First-principles data

orthorhombic AuBiCSc₄ in Cmcm, #63 was studied in DFT (r2SCAN), where its Fermi-level DOS projected onto Sc 3d orbitals (per eV per Sc atom) equals 0.64, its Fermi-level DOS projected onto Au 5d orbitals (per eV per Au atom) equals 0.062, its Fermi-level DOS projected onto C 2p orbitals (per eV per C atom) equals 0.043, its Fermi-level DOS projected onto Bi 6s orbitals (per eV per Bi atom) equals 0.002 and its Fermi-level DOS projected onto Bi 6p orbitals (per eV per Bi atom) equals 0.059.
Within r2SCAN+U, trigonal Cl₆CsLiNp in P3̄1c, #163 is found to have an absolute value of eQV_zz/h at the lithium nucleus of 0.0087 MHz, a highest Li NQR frequency of 0.0043 MHz, a V_zz at the Cl nucleus of 4.56 ×10²¹ V/m², a Cl quadrupolar asymmetry parameter η_Q of 0.60, an absolute value of eQV_zz/h at the chlorine nucleus of 9.00 MHz and a highest Cl NQR frequency of 4.76 MHz.
orthorhombic Ag₂AlGeTe₄ in Pmn2₁, #31 was studied in hybrid DFT (HSE06), where its computed band gap including spin-orbit coupling equals 0.00 eV.
Within DFT (r2SCAN), tetragonal CuNiZn₂ in P4/mmm, #123 is found to have a V_zz at the Ni nucleus of 0.61 ×10²¹ V/m², a Ni quadrupolar asymmetry parameter η_Q of 0.00, an absolute value of eQV_zz/h at the nickel nucleus of 2.38 MHz, a highest Ni NQR frequency of 1.19 MHz, a V_zz at the Cu nucleus of 3.33 ×10²¹ V/m² and a Cu quadrupolar asymmetry parameter η_Q of 0.00.